compound; symmetry; functional; remark; result
denningite-type MnCuTe₄O₁₀; -; r²SCAN+U; the magnetic order is undecided; "largest atomic moment 4.33 μB; magnetisation 0.00 T; lead of parallel spins over the best other order -5 meV per magnetic atom"
Y2NpRu3; P4/mmm; DFT (r2SCAN); the magnetic order is undecided; "largest atomic moment 3.03 μB; magnetisation 0.00 T; size of the spin polarisation at Fermi level 0.00 %; lead of parallel spins over the best other order -1 meV per magnetic atom"
VGe2; P6222; DFT (r2SCAN); -; "largest atomic moment 0.43 μB; magnetisation 0.11 T; size of the spin polarisation at Fermi level 34 %; lead of parallel spins over the best other order 7 meV per magnetic atom"
MnNb3S6; P6322; DFT (r2SCAN); -; "largest atomic moment 4.13 μB; magnetisation 0.27 T; size of the spin polarisation at Fermi level 55 %; lead of parallel spins over the best other order 19 meV per magnetic atom"
Y2N; R-3m; DFT (r2SCAN); -; "largest atomic moment 0.13 μB; magnetisation 0.00 T; size of the spin polarisation at Fermi level 0.00 %; lead of parallel spins over the best other order -15 meV per magnetic atom"
Ti₄NaTe₈; R3̄m; r²SCAN+rVV10; the magnetic order is undecided; "largest atomic moment 0.41 μB; magnetisation 0.04 T; size of the spin polarisation at Fermi level 54 %; lead of parallel spins over the best other order 0.0 meV per magnetic atom"
MnTl₂GeTe₄; I4̄2m; r²SCAN+rVV10; -; "largest atomic moment 4.37 μB; magnetisation 0.00 T; lead of parallel spins over the best other order -22 meV per magnetic atom"
Zr4AlN2; P63/mmc; revTPSS; the magnetic order is undecided; "largest atomic moment 0.06 μB; magnetisation 0.05 T; size of the spin polarisation at Fermi level 23 %"
K2Mn3F8; Cmmm; r²SCAN+U; -; "largest atomic moment 4.22 μB; magnetisation 0.00 T; lead of parallel spins over the best other order -27 meV per magnetic atom"
CoYGe; Pnma; DFT (r2SCAN); -; "largest atomic moment 1.37 μB; magnetisation 0.00 T; size of the spin polarisation at Fermi level 0.00 %; lead of parallel spins over the best other order -65 meV per magnetic atom"
cubic MoSrO₃; -; DFT (r2SCAN); -; "largest atomic moment 0.77 μB; magnetisation 0.00 T; size of the spin polarisation at Fermi level 0.00 %; lead of parallel spins over the best other order -98.1 meV per magnetic atom"
MoPrO₄; C2/c; DFT (r2SCAN); "4f moments left out; the magnetic order is undecided"; "largest atomic moment 0.44 μB; magnetisation 0.00 T; lead of parallel spins over the best other order -1 meV per magnetic atom"